We ran r2SCAN+rVV10 on bulk orthorhombic Pca2_1 Hf$_{0.5}$Zr$_{0.5}$O$_2$ (ordered alloy, at -1% biaxial strain in its (111) plane) (remark: not checked against measurements) and found that its edge a of its 12-atom cell is 5.221 Å, its edge b of its 12-atom cell is 5.017 Å and its edge c of its 12-atom cell is 5.041 Å.